We ran HISS on non-crystalline In-Ga-Zn oxide with In, Ga and Zn in a 3:2:1 molar ratio (remark: a learned potential made the glass; larger cells give narrower gaps) and found that its calculated Eg including tail states is 3.34 eV.
When amorphous In-Ga-Sn-Zn oxide (In:Ga:Sn:Zn = 2:1:1:2) is calculated with HISS (remark: a learned potential made the glass; not checked against measurements; larger cells give narrower gaps), the calculated Eg including tail states is 3.20 eV.
We ran HSE06 on r2SCAN+rVV10 cells on amorphous-phase Si4O5N2 (remark: a learned potential made the glass) and found that its calculated Eg (tail states included) is 5.65 eV.
When a-In-Zn-O with an In:Zn atomic ratio of 1:3 is calculated with HSE06 (remark: a learned potential made the glass; this method's gaps are too narrow, to judge by measurements; larger cells give narrower gaps), the calculated Eg including tail states is 2.06 eV.
We ran DD-PBE0 on r2SCAN+rVV10 cells on fluorosilicate glass (SiOF) with 7% F (remark: the glass is a bond-switching model) and found that its calculated Eg (tail states included) is 10.86 eV.
When non-crystalline In-Ga-Zn oxide with In, Ga and Zn in a 10:1:1 molar ratio is calculated with HSE06 (remark: a learned potential made the glass; this method's gaps are too narrow, to judge by measurements; larger cells give narrower gaps), the calculated Eg including tail states is 2.05 eV.
We ran PBEsol on r2SCAN+rVV10 cells on amorphous SiBCN with 8% H (remark: the glass is a bond-switching model) and found that its calculated Eg (tail states included) is 2.10 eV.
We ran HSE06 on r2SCAN+rVV10 cells on hydrogenated amorphous silicon, with 10% H (remark: a learned potential made the glass) and found that its calculated Eg (tail states included) is 1.65 eV.